Simulation summary

With BLYP, we obtain for an aluminum substitutional on tin in PbSnSSe (#160) (site fraction 1/7) a theoretical largest gap near EF of 0.398 eV and a theoretical HOMO-LUMO gap of 0.000 eV.

Calculations on a neutral nitrogen-site vacancy in NaNCO (#160) (supercell size: 32 atoms) with PBEsol+D3(BJ) yield a theoretical largest gap near EF of 4.256 eV and a theoretical HOMO-LUMO gap of 0.000 eV.